{"formula": "Pt(PF3)4 on Pt(111)", "xc": "rev-vdW-DF2", "internal Pt-P bond length of the adsorbate [Å]": 2.25, "maximum F-P bond length within the adsorbate [Å]": 1.58}